Computed values

crystal, symmetry, system, theory, remark, result
gaseous WSF⁺, -, "triplet, cation of: fluorosulfidotungsten", ωB97X-D3(BJ), -, Hirshfeld charge on the W atom 0.98 e; Hirshfeld charge on the S atom 0.13 e; Hirshfeld charge on the F atom -0.11 e; Hirshfeld spin population on the W atom 2.06; Hirshfeld spin population on the S atom -0.13; Hirshfeld spin population on the F atom 0.07
diamond (C), -, "vacancy (Va_C), charge -2, spin 1, about C3v symmetry, nucleus: C with 3 C at 1.49 to 1.50 Å, with the most spin, mean of 3 alike", PBEsol on HSE06 geometries, not a gapped ground state in this method, isotropic ¹³C hyperfine coupling a 98.8 MHz; axial ¹³C hyperfine coupling b (A∥ = a + 2b) 22.0 MHz; net spin on the atom (in its Voronoi cell) 0.422 electrons
zinc-blende GaSb, F-43m, "H migration by the interstitial mechanism, path: the lowest for long-range travel, charge +1", DFT-PBEsol, a rival form or path lies close; not checked against measurements, lowest principal value of the saddle's elastic dipole less the ground state's orientation average (positive if it expands the crystal) -3.1 eV; middle principal value of the saddle's elastic dipole less the ground state's orientation average (positive if it expands the crystal) -1.8 eV; highest principal value of the saddle's elastic dipole less the ground state's orientation average (positive if it expands the crystal) -0.8 eV
amorphous In-Ga-Zn-O (In:Ga:Zn = 4:2:3), -, "In atom (bonded to 6 O at 2.13 to 2.28 Å), quenched sample no. 4, free of defects", HSE06 on r2SCAN geometries, "such values missed their lab check, which had only other elements; a learned potential made the glass", quadrupole coupling C_Q of ¹¹⁵In -138 MHz
polar dissociation of an isolated WH2F3 molecule to WHF3⁺ and H⁻ by electron impact, -, -, CCSD(T)//ωB97X-D3(BJ), not checked against measurements, thermochemical threshold energy at 0 K 10.07 eV
"hydroxylated monoclinic HfO2(-111), with 2.3 terminal OH and 2.3 bridging OH per nm²", -, "Cl atom (in Cl2HHfO; bonded to Hf) of the adsorbed product of the step O-HfCl3* + H2O → O-HfCl2(OH)* + HCl (earlier: HfCl4 binds at O-H and loses Cl as HCl), coverage 0.76 per nm²", r2SCAN ΔSCF on r2SCAN+rVV10 geometries, not checked against measurements; the product may have lower forms, core-level Cl 2p3/2 binding-energy shift (relative to Cl bonded to Hf in gaseous HfCl4) -2.24 eV; initial-state part of the Cl 2p3/2 shift (relative to Cl bonded to Hf in gaseous HfCl4) -1.34 eV; final-state (screening) part of the Cl 2p3/2 shift (relative to Cl bonded to Hf in gaseous HfCl4) -0.90 eV
an isolated pair of neutral Ca and Ni atoms, -, "lowest electronic state found, relative to the separate atoms", scalar-relativistic LDA, not checked against measurements, interaction energy (1.8 Å apart) -3.034 eV; interaction energy (2 Å apart) -3.362 eV
amorphous In-Ga-Zn oxide (In:Ga:Zn = 1:3:6), -, "O atom (neighbours Ga at 1.79 Å (which has 3 O), Ga at 1.83 Å (4 O), Zn at 2.10 Å (5 O); 3.11 Å from the defect) at an O vacancy (charge +1; the missing O was bonded to 1 Ga and 3 Zn; nearest metals Zn at 2.1 Å, Zn at 2.2 Å, Zn at 2.5 Å, Ga at 2.5 Å and Ga at 3.1 Å)", LAK on r2SCAN geometries, not checked against measurements; a learned potential made the glass; this form is never the stable one in HSE06, isotropic ¹⁷O hyperfine coupling -49.5 MHz; principal ¹⁷O hyperfine value (smallest in size) -36.8 MHz; principal ¹⁷O hyperfine value (middle in size) -37.0 MHz; principal ¹⁷O hyperfine value (largest in size) -74.7 MHz
orthorhombic NiSi, Pnma, oxygen in an interstitial position (O_i), PBEsol + defect scattering theory, not checked against measurements, residual resistivity in the dilute limit (averaged over directions) 19.3 μΩ cm per at.%
amorphous In-Ga-Zn oxide (In:Ga:Zn = 1:3:2), -, "O atom (neighbours Ga at 1.83 Å (which has 3 O), Ga at 1.83 Å (4 O), In at 2.19 Å (5 O); 3.41 Å from the defect) at an O vacancy holding one H (charge 0; as H on metal; the missing O was bonded to 1 In and 2 Ga; nearest metals Ga at 1.6 Å, Ga at 1.9 Å, In at 2.5 Å, Zn at 3.3 Å and In at 3.5 Å)", DFT-r2SCAN, not checked against measurements; a learned potential made the glass; it may ionize in a larger cell; this form is never the stable one in HSE06, isotropic ¹⁷O hyperfine coupling -48.0 MHz; principal ¹⁷O hyperfine value (smallest in size) -37.5 MHz; principal ¹⁷O hyperfine value (middle in size) -37.8 MHz; principal ¹⁷O hyperfine value (largest in size) -68.5 MHz
amorphous SiO2 surface with Si-CH3 species at an areal density of 4.1 nm⁻², -, "F atom (bonded to Hf; F-Hf 1.94 Å; one of 2 alike) of intact adsorbed HfF4, θ = 0.69 nm⁻²", r2SCAN ΔSCF on r2SCAN+rVV10 geometries, "its lab check passed, but had no case like this; one small patch, and a learned potential made the glass", "core-level F 1s binding energy (from the vacuum level of the adsorbate-free surface, calibrated to one measured line) 689.29 eV"
wurtzite-structure AlN with 8.33% of its cation sites occupied by Lu, -, "(0001) thin film under 0% biaxial strain, one quasirandom Al44Lu4N48 supercell, monodomain state", r2SCAN+rVV10, -, clamped-ion piezoelectric constant e33 -0.45 C/m²; internal-strain part of the piezoelectric constant e33 2.16 C/m²; clamped-ion elastic constant C33 442 GPa
"Cd–Ta pair (neutral atoms, isolated)", -, "positive sign corresponds to δ+ on Ta, lowest electronic state obtained", scalar-relativistic r2SCAN, -, dipole moment (0.4 Å apart) 0.37 D; dipole moment (0.45 Å apart) 0.82 D; dipole moment (0.5 Å apart) 2.10 D; dipole moment (0.6 Å apart) -0.79 D; dipole moment (0.7 Å apart) 4.19 D; dipole moment (0.8 Å apart) 3.77 D
reaction SiBr* → Br* + Si* on Mo/Si-terminated tetragonal MoSi2(110), -, -, optB88-vdW//rev-vdW-DF2, not checked against measurements, reaction energy (each species adsorbed separately) -0.46 eV
amorphous InGaZnO4 (cooled at 3 K/ps), -, "Ga atom (bonded to 4 O; 3.82 Å from the defect) at an O vacancy holding one H (charge -1; as H on metal; the missing O was bonded to 1 In, 1 Ga and 1 Zn; nearest metals In at 1.7 Å, Ga at 1.8 Å, Zn at 2.1 Å, Zn at 2.8 Å and Ga at 3.1 Å)", HSE06 on r2SCAN geometries, "such values missed their lab check; a learned potential made the glass; metals trap two of the electrons, and in HSE06 such forms are almost never as stable as charge +1", quadrupole coupling C_Q of ⁷¹Ga -18.2 MHz
substitutional fluorine impurity (F_O) in amorphous In-Ga-Zn-O of composition In:Ga:Zn = 5:1:6, -, "O site coordinated by two Zn (2.02, 2.24 Å) and two In (2.14, 2.36 Å) in the pristine host, Fermi level at CBM, relative to ½F2 and ½O2", HISS, a learned potential made the glass; not checked against measurements; one site in one model, formation energy (charge +1) -1.29 eV